formula & space group & system & functional & remark & energy of formation [eV per atom] & experiment \\
\hline
Sc4SbTe3 & I4/mmm & - & r2SCAN+rVV10 & - & -1.27 & - \\
SbAs3Se6 & P21/m & - & r2SCAN+rVV10 & - & -0.15 & - \\
Ba$_{4}$PdN & C2/m & - & r2SCAN+rVV10 & - & -0.47 & - \\
AgZn$_{2}$AlS$_{4}$ & I$\bar{4}$2m & - & r²SCAN & - & -0.93 & - \\
orthorhombic PdSe$_{2}$ & Pbca & - & r2SCAN+rVV10 & - & -0.31 & - \\
minyulite (KAl$_{2}$(PO$_{4}$)$_{2}$F·4H$_{2}$O) & - & - & r2SCAN+rVV10 & - & -2.11 & - \\
YZn$_{3}$N$_{3}$ & P6$_{3}$/mmc & - & r²SCAN & - & -0.62 & - \\
Zr$_{2}$CO & R3m & - & r²SCAN & - & -1.91 & - \\
Be0.5Mn0.5Se & F-43m & random alloy & r²SCAN & - & -0.88 & - \\
TaVO$_{5}$ & P2$_{1}$/c & - & r²SCAN & - & -2.83 & - \\
Fe$_{x}$Ta$_{1-x}$B (x = 0.733) & Cmcm & configurationally random alloy & r²SCAN & - & -0.32 & - \\
SrW$_{x}$Mo$_{1-x}$O$_{4}$ (x = 0.65) & I4$_{1}$/a & configurationally random alloy & r²SCAN & - & -2.85 & - \\
Sr$_{2}$HfO$_{4}$ & I4$_{1}$/acd & - & r²SCAN & - & -3.44 & - \\
Sc$_{2}$Ge$_{1.3}$Si$_{0.7}$O$_{7}$ & C2/m & configurationally random alloy & r²SCAN & - & -3.00 & - \\
GdScO$_{3}$ & P6$_{3}$/mmc & - & r²SCAN & - & -3.76 & - \\
low-temperature rhombohedral GaMo$_{4}$S$_{8}$ & - & - & r²SCAN & - & -0.93 & - \\
(Sc$_{x}$In$_{1-x}$)$_{2}$Ge$_{2}$O$_{7}$ (x = 0.35) & C2/m & configurationally random alloy & r²SCAN & The cell didn't keep the structure that is given, since the atoms of one kind of site moved 0.09 Å together, so its values are those of a distorted form & -2.16 & - \\
TaS$_{3}$ & P2$_{1}$/m & - & r2SCAN+rVV10 & - & -0.92 & - \\
Ca$_{2}$NBr & R$\bar{3}$m & - & r²SCAN & - & -1.64 & - \\
tetragonal spinel ZnMn$_{2}$O$_{4}$ & - & - & r2SCAN+U & - & -1.97 & formation enthalpy = -1337 kJ/mol (hetaerolite, 298.15 K) \\
KTaOBr$_{4}$ & C2 & - & r2SCAN+rVV10 & - & -1.76 & - \\
Ca6Zn16N & Im-3m & - & r²SCAN & - & -0.34 & - \\
Ag$_{4}$CdGe$_{2}$S$_{7}$ & Cc & - & r²SCAN & - & -0.38 & - \\
NbTeSeI$_{2}$ & C2/m & - & r2SCAN+rVV10 & - & -0.58 & - \\